With HSE06 hybrid DFT, we obtain for RbCaIrH6 in F-43m a theoretical least direct gap of 4.46 eV, a theoretical band gap with spin-orbit coupling of 4.11 eV and a theoretical least direct gap with spin-orbit coupling of 4.19 eV.
Calculations on PtN<sub>2</sub>S<sub>2</sub> in #12 with HSE06 hybrid DFT yield a theoretical least direct gap of 2.79 eV, a theoretical band gap with spin-orbit coupling of 2.67 eV and a theoretical least direct gap with spin-orbit coupling of 2.76 eV.
With HSE06 hybrid DFT, we obtain for CaLaO(BO<sub>3</sub>) in #62 a theoretical least direct gap of 5.49 eV and a theoretical band gap with spin-orbit coupling of 5.49 eV.
In the lab, FeSe2 (Pnnm) shows a band gap of 0.9 eV. Calculations on pyrite-type FeSe<sub>2</sub> with HSE06 hybrid DFT yield a theoretical least direct gap of 1.58 eV and a theoretical band gap with spin-orbit coupling of 1.57 eV.